First-principles data

Co2CuPt2(010) surface in Imm2, slab thickness = 7.2 Å by DFT-r2SCAN => work function 4.90 eV
Ba5MgSr4(110) surface in P4/mmm, slab thickness = 12.3 Å by DFT (LDA) => work function 2.59 eV